Computed values

When monoclinic SrVF₄ (No. 15) is calculated with r²SCAN+U, the hull distance is 60 meV/atom and the theoretical density is 4.09 g/cm3.

When monoclinic Rh₆PtCu (No. 12) is calculated with r2SCAN, the volume per atom is 13.7 Å³/atom.

We ran r²SCAN+rVV10 shifted to the HSE06 gap on triclinic C₁₉H₂₀Ru (No. 2) and found that its photon energy hν at the 1 per micron onset of direct absorption is 3.26 eV, its theoretical absorption onset relative to the band gap is 0.04 eV, its photon energy hν at the 10 per micron onset of direct absorption is 3.39 eV, its α_dir(589 nm) is 0.00 per μm and its ideal solar cell efficiency η (thickness L = 0.5 μm, direct absorption) is 2.5 %.

When cubic MgMn₂Te₄ (No. 227) is calculated with r²SCAN+rVV10, the shear modulus G is 10.1 GPa, the modulus of elasticity in tension is 28.3 GPa, the Poisson coefficient is 0.40, the theoretical density is 5.34 g/cm3, the bulk modulus −V(∂P/∂V) is 47.5 GPa and the A^U is 2.9.

We ran r2SCAN on monoclinic Sr₈Mn₃N₈ (No. 12) and found that its free-carrier plasma frequency is 0.97 eV, its √⟨v_F²⟩ is 1.72 ×10⁵ m/s, its λ × ρ_0 is 95.5 ×10⁻¹⁶ Ω m², its smallest intraband plasma frequency is 0.16 eV, its plasma frequency along the direction where it is highest is 1.66 eV and its ρλ product along the best axis is 33.5 ×10⁻¹⁶ Ω m².

We ran r²SCAN+rVV10 shifted to the HSE06 gap on triclinic C₈H₁₁N₅O₃ (No. 2) and found that its real part of the refractive index at 589 nm with the electric field 39° off the a axis is 1.48, its principal index of refraction at λ = 589 nm with vibration direction 45° from c is 1.87 and its index of refraction at 589 nm along another principal axis inclined at 45° to c is 1.96.

When monoclinic MnGeTe₄ (No. 10) is calculated with HSE06, the theoretical bandgap energy is 0.00 eV.

We ran r2SCAN on rhombohedral Ag₃AsSe₃ (No. 161) and found that its As–Se nearest-neighbor distance is 2.43 angstrom and its Ag–Se nearest-neighbor distance is 2.56 angstrom.

When monoclinic SrNiZn₁₁ (No. 12) is calculated with r2SCAN, the enthalpy of formation is -0.16 eV atom⁻¹.

We ran r2SCAN on tetragonal Ca₂Ag₃ZnAl₄ (No. 115) and found that its number of 4d electrons per silver atom in filled states is 9.8, its occupied Ag 4d band center relative to the Fermi level is -5.66 eV, its number of 3d electrons per zinc atom in filled states is 9.9, its occupied Zn 3d band center relative to the Fermi level is -7.51 eV, its number of 3p electrons per aluminum atom in filled states is 2.7 and its occupied Al 3p band center relative to the Fermi level is -2.55 eV.

When trigonal PdPt₂Ga₆ (No. 164) is calculated with r2SCAN, the interband contribution to ε_2 at 3 eV is 8.3 and the interband contribution to ε_2 at 5 eV is 3.9.

When triclinic sodium pyrosulfate (No. 2) is calculated with r2SCAN, the number of 3p electrons per sulfur atom in filled states is 1.3, the VBM-referenced center of mass of the occupied S 3p partial DOS is -6.23 eV, the number of 2p electrons per oxygen atom in filled states is 4.9 and the VBM-referenced center of mass of the occupied O 2p partial DOS is -2.82 eV.